Calculated properties

Na2UPuSe4 (P2/m) was studied in r2SCAN+rVV10, where its spontaneous magnetization equals 0.44 T and its DOS spin polarization at EF equals 100 %.
CaRh2As2 (I4/mmm, #139) was studied in DFT (r2SCAN), where its ε2 at 3 eV excluding the intraband (Drude) term equals 10 and its ε2 at 5 eV excluding the intraband (Drude) term equals 6.0.